DFT results

A (001) slab of InBiSe₃ [Pnma] (film thickness 13.5 Å) was studied in HSE06, where its surface energy equals 0.0 J/m².